Calculated properties

r²SCAN run on RuIr [R-3m] finished: bulk modulus K = 359 GPa
PBEsol run on B20 rhenium monosilicide finished: bulk modulus K = 269 GPa